rev-vdW-DF2 gives SiH2CH3 adsorbed on I-precovered (6.5 nm⁻²) Si-terminated TaSi2(10-12) (1.53 nm² surface supercell) (remark: this method missed its lab check on clean surfaces; an adsorbed state may be short-lived; the search may have missed a lower arrangement of the layer) a formation energy taking CH4(g), SiH4(g) and H2(g) as reference states of 0.56 eV and a ΔΔE_ads vs. clean surface (positive = weaker binding) of 1.39 eV.
rev-vdW-DF2 gives O adatom on Mo(110) already carrying 6.2 I atoms/nm² (1.12 nm² surface supercell) (remark: this method missed its lab check on clean surfaces) a formation energy ΔE_f with respect to gaseous H2O and H2 of -1.41 eV and a ΔΔE_ads vs. clean surface (positive = weaker binding) of 0.41 eV.
HSE06 gives amorphous indium gallium oxide (In:Ga = 1:1 in atomic ratio) with interstitial oxygen (mean over 4 sites with 1 In + 2 Ga around the defect's anion, Fermi level at the conduction band minimum, against ½O2) (remark: a learned potential made the glass; not checked against measurements, and a related check on crystals missed) an energy of formation for charge state -2 of -0.49 eV.
HSE06 gives interstitial O near the interface of SiO2 on 4H-SiC(11-20) (0.8 Å into the amorphous SiO2 from interface 1, bonded to 2 Si at charge 0, bonded to 2 Si at charge -2, Fermi level at the VBM of 4H-SiC, against O2 molecules) (remark: one site in one model; its rebonding leaves an atom further out short of a bond; its depth differs with its charge; not checked against measurements) a formation energy for a defect charge of -1 of 1.36 eV.
DD-PBE0 gives Cl_O in amorphous In-Zn oxide (In:Zn = 1:5) (O site with original O–Zn bond lengths of 1.94, 1.94, 2.03 and 2.14 Å, E_F at the CBM, referenced to ½Cl2 and ½O2) (remark: a learned potential made the glass; not checked against measurements; one site in one model; includes a lasting rearrangement of the glass) an energy of formation for charge state +1 of 0.87 eV.
HISS gives a Ga-site vacancy close to the HfO2/GaAs(110) interface (1.1 Å into the GaAs from interface 2, the lower (110) face of GaAs against HfO2, at a site bonded to 3 As + 1 O, Fermi level at the VBM of GaAs, against α-Ga) (remark: one site in one model; the defect moves or rebonds away from this site; a hybrid's energy for a metal is a doubtful reference; not checked against measurements) a formation energy for a defect charge of +1 of 2.86 eV, a formation energy for a defect charge of 0 of 2.81 eV and a formation energy for a defect charge of -1 of 3.08 eV.
r²SCAN gives substitutional zinc (Zn_Al) near the interface in an amorphous Al2O3-on-InGa3Zn2O8 stack, both layers amorphous (4.8 Å into the amorphous Al2O3 from interface 2, at a site bonded to 5 O, Fermi level at the VBM of amorphous InGa3Zn2O8, against hcp Zn and fcc Al) (remark: one site in one model; not checked against measurements) a formation energy for a defect charge of 0 of 5.52 eV and a formation energy for a defect charge of -1 of 6.05 eV.
RPBE//rev-vdW-DF2 predicts that N(CH3)2 adsorbed on Si-terminated NbSi2(10-12) precovered with 5.9 N per nm² (1.53 nm² cell) (remark: the same calculation in rev-vdW-DF2 missed its lab check on clean surfaces; the surface itself rearranges; the layer has a lower arrangement that the search missed) has a formation energy taking CH4(g), NH3(g) and H2(g) as reference states of 1.82 eV and a ΔΔE_ads vs. clean surface (positive = weaker binding) of 0.07 eV.
optB88-vdW//rev-vdW-DF2 gives atomic H adsorbed on Rh(211) precovered with 9.4 CO per nm² (1.07 nm² cell) (remark: the same calculation in rev-vdW-DF2 missed its lab check on clean surfaces) a H2(g)-referenced formation energy of -0.16 eV and a ΔΔE_ads vs. clean surface (positive = weaker binding) of 0.36 eV.
r²SCAN predicts that fluorine interstitial close to the amorphous HfO2/amorphous InGaZn4O7 interface (distance 0.4 Å into a-InGaZn4O7 from interface 2, bonding: 2 Hf (charge +1), 1 Hf (charge -1), E_F = VBM of a-InGaZn4O7, referenced to F2 molecules) (remark: one site in one model; includes a wider rearrangement of the stack; the defect moves or rebonds away from this site; not converged with the cell's size; not checked against measurements) has a formation energy for a defect charge of 0 of -1.10 eV.
HISS gives a single H trapped at an O vacancy in amorphous In–Nb–O with an In:Nb cation ratio of 5:1 (mean over sites, Fermi level at the conduction band minimum, against ½O2 and ½H2) (remark: a learned potential made the glass; not checked against measurements; single trapped electrons weren't searched, and may be lower in hybrids) an energy of formation for charge state +1 of 3.64 eV.
rev-vdW-DF2 predicts that CCO adsorbed on Al/Cu-terminated η2-CuAl(001) (axes b < c < a) (remark: this method missed its lab check) has a formation energy taking CH4(g), H2O(g) and H2(g) as reference states of 3.14 eV.
RPBE//rev-vdW-DF2 gives the CH2CN adsorbate on the NiSi(111) slab with mixed Ni–Si termination and a pre-existing Ni adlayer of 2.6 atoms/nm² (1.16 nm² surface supercell) (remark: the same calculation in rev-vdW-DF2 missed its lab check on clean surfaces) a formation energy taking CH4(g), NH3(g) and H2(g) as reference states of 3.53 eV and a ΔΔE_ads vs. clean surface (positive = weaker binding) of 0.41 eV.
r²SCAN predicts that hydrogen interstitial close to the amorphous Al2O3/amorphous Si3N4 interface (depth of 0.5 Å in amorphous Al2O3 from interface 2, 1 O neighbor(s) in charge state +1, 2 Al neighbor(s) in charge state -1, E_F = E_VBM of a-Si3N4, referenced to molecular H2) (remark: one site in one model; the H stays a proton, with its electrons on the stack's own atoms; not checked against measurements) has a formation energy for a defect charge of 0 of 2.82 eV.
r2SCAN+rVV10//rev-vdW-DF2 gives adsorbed CoH on Co/Si-terminated CoSi2(110) (remark: the same calculation in rev-vdW-DF2 missed its lab check) an energy of formation from Co(s) and H2(g) of -1.30 eV.
r2SCAN+rVV10//rev-vdW-DF2 gives SiH3 adsorbed on Si-terminated PtSi(011) (axes b < a < c) precovered with 4.4 PF3 per nm² (1.58 nm² surface supercell) (remark: the same calculation in rev-vdW-DF2 missed its lab check on clean surfaces; the layer rearranges into a lower form than its reference; an adsorbed state may be short-lived; the search may have missed a lower arrangement of the layer) a formation energy ΔE_f with respect to gaseous SiH4 and H2 of -1.02 eV and a ΔΔE_ads vs. clean surface (positive = weaker binding) of 0.03 eV.
rev-vdW-DF2 predicts that adsorbed Hf(HF)(NH)F2 on Hf/N-terminated HfN(100) (remark: this method missed its lab check; some starts fell apart, so it may be short-lived) has an E_f (vs. Hf(s), HF(g), NH3(g), H2(g)) of -6.16 eV.
r²SCAN predicts that oxygen interstitial close to the amorphous Al2O3/amorphous In3GaZn2O8 interface (3.4 Å into the amorphous In3GaZn2O8 from interface 2, bonded to 1 In + 1 O + 1 Zn at charge 0, bonded to 1 In + 2 Zn at charge -2, Fermi level at the VBM of amorphous In3GaZn2O8, against O2 molecules) (remark: one site in one model; not checked against measurements) has a formation energy for a defect charge of 0 of 0.55 eV and a formation energy for a defect charge of -1 of 1.48 eV.
r²SCAN predicts that V_O near the orthorhombic HfO2(100)/amorphous Al2O3 interface (1.3 Å into the amorphous Al2O3 from interface 1, at a site bonded to 3 Al, Fermi level at the VBM of orthorhombic HfO2, against O2 molecules) (remark: one site in one model; includes a wider rearrangement of the stack; not converged with the cell's size; a lower structure may be missing; not checked against measurements) has a formation energy for a defect charge of +2 of 0.54 eV.
r2SCAN+rVV10//rev-vdW-DF2 gives CH2CCHN on θ-CuAl2(101), Al/Cu termination (remark: the same calculation in rev-vdW-DF2 missed its lab check; the surface itself rearranges) a formation energy taking CH4(g), NH3(g) and H2(g) as reference states of 4.07 eV.
HISS gives oxygen interstitial close to the amorphous HfO2/amorphous InGa3Zn2O8 interface (a-HfO2, 4.1 Å from interface 2, bonding 2 Hf + 1 O (charge 0) / 5 Hf (charge -2), E_F = E_v of a-InGa3Zn2O8, vs. the O2 molecule) (remark: one site in one model; not converged with the cell's size; its depth differs with its charge; not checked against measurements) a formation energy for a defect charge of -2 of 5.97 eV.
rev-vdW-DF2 gives AlI4 adsorbed on Al-terminated D023-ZrAl3(110) (remark: this method missed its lab check; some starts fell apart, so it may be short-lived) an energy of formation from Al(s), HI(g) and H2(g) of -5.91 eV.
r2SCAN+rVV10//rev-vdW-DF2 gives Ir(acac)2 adsorbed on Ir(100) (acac: acetylacetonate) (remark: the same calculation in rev-vdW-DF2 missed its lab check) an E_f (vs. Ir(s), CH4(g), H2O(g), H2(g)) of 8.96 eV.
r2SCAN+rVV10//rev-vdW-DF2 gives Al(CH3) on Al/Rh-terminated RhAl(110) with 5.9 preadsorbed P atoms/nm² (1.01 nm² surface supercell) (remark: the same calculation in rev-vdW-DF2 missed its lab check on clean surfaces; the surface itself rearranges) an energy of formation from Al(s), CH4(g) and H2(g) of -1.12 eV and a ΔΔE_ads vs. clean surface (positive = weaker binding) of -0.10 eV.
r2SCAN+rVV10//rev-vdW-DF2 predicts that the SiH2Cl adsorbate on the Si termination of NiSi2(111) with an existing CH2CHCH2 adlayer (5.2 CH2CHCH2 nm⁻²) (1.15 nm² surface supercell) (remark: the same calculation in rev-vdW-DF2 missed its lab check on clean surfaces; the surface itself rearranges; the layer has a lower arrangement that the search missed; the search may have missed a lower arrangement of the layer) has a formation energy taking SiH4(g), HCl(g) and H2(g) as reference states of -1.38 eV and a ΔΔE_ads vs. clean surface (positive = weaker binding) of 0.26 eV.
HISS gives the F_O defect in a-In-Ga-Zn-O with a cation ratio of In:Ga:Zn = 1:1:2 (mean over sites, Fermi level at the conduction band minimum, against ½F2 and ½O2) (remark: a learned potential made the glass; not checked against measurements) an energy of formation for charge state +1 of -0.33 eV.
r²SCAN gives interstitial N near the interface of SiO2 on Si(001) (model 2) (1.3 Å into the Si from interface 1, bonded to 3 Si at charge +1, bonded to 3 Si at charge -1, Fermi level at the VBM of Si, against N2 molecules) (remark: one site in one model; includes a wider rearrangement of the stack; the defect moves or rebonds away from this site; not checked against measurements) a formation energy for a defect charge of 0 of -0.18 eV and a formation energy for a defect charge of -1 of 0.38 eV.
HISS gives V_Ga near the interface of pseudomorphic Al0.25Ga0.75N on GaN(0001) (1.0 Å into the Al0.25Ga0.75N from interface 2, the N face, (000-1), of GaN against Al0.25Ga0.75N, at a site bonded to 4 N, Fermi level at the VBM of GaN, against α-Ga) (remark: one site in one model; a broken-symmetry spin state; a hybrid's energy for a metal is a doubtful reference; not checked against measurements) a formation energy for a defect charge of +1 of 6.75 eV.
rev-vdW-DF2 gives COOH adsorbed on Ru(10-15) precovered with 1.2 chd per nm² (1.69 nm² cell, chd: 1,3-cyclohexadiene) (remark: this method missed its lab check on clean surfaces) a formation energy taking H2O(g), CH4(g) and H2(g) as reference states of 0.82 eV.
HSE06 predicts that substitutional nitrogen (N_O) near the interface in an amorphous HfO2-on-SiO2 stack, both layers amorphous (0.7 Å into the amorphous HfO2 from interface 1, at a site bonded to 1 Hf + 1 Si, Fermi level at the VBM of amorphous HfO2, against N2 molecules and O2 molecules) (remark: one site in one model; not converged with the cell's size; not checked against measurements) has a formation energy for a defect charge of +3 of 3.23 eV and a formation energy for a defect charge of +2 of 2.81 eV.
r²SCAN gives interstitial H near the interface of amorphous HfO2 on amorphous In2O3 (3.2 Å into the amorphous In2O3 from interface 1, bonded to 1 O at charge +1, bonded to 1 In at charge -1, Fermi level at the VBM of amorphous In2O3, against H2 molecules) (remark: one site in one model; not checked against measurements) a formation energy for a defect charge of +1 of -2.47 eV.
r²SCAN gives Sb on Si's site near the interface of SiO2 on Si0.75Ge0.25(001) strained to Si (1.7 Å into the amorphous SiO2 from interface 1, at a site bonded to 4 O, Fermi level at the VBM of Si0.75Ge0.25, against rhombohedral Sb and Si) (remark: one site in one model; includes a wider rearrangement of the stack; not checked against measurements) a formation energy for a defect charge of +1 of 5.20 eV and a formation energy for a defect charge of 0 of 4.98 eV.